orthorhombic (Pca2_1) Hf0.5Zr0.5O2(001) ferroelectric capacitor with Ti-terminated TiN(111) electrodes at zero bias, 8 cation planes thick, ordered alloy, rock-salt TiN strained to fit the film, abrupt single-domain model, polarization counted from cubic fluorite, with 1/2 N added for each outermost cation at its top interface, polarized away from the top interface, at the interface that the polarization points away from by r²SCAN+rVV10 (remark: not checked against measurements; the film became distorted at an interface) -> areal density of contacts from the film's O to the electrode's Ti 22.7 per nm², shortest length of contacts from the film's O to the electrode's Ti 2.07 Å, mean length of contacts from the film's O to the electrode's Ti 2.14 Å, areal density of contacts from the film's N to the electrode's Ti 11.4 per nm², shortest length of contacts from the film's N to the electrode's Ti 2.08 Å, mean length of contacts from the film's N to the electrode's Ti 2.14 Å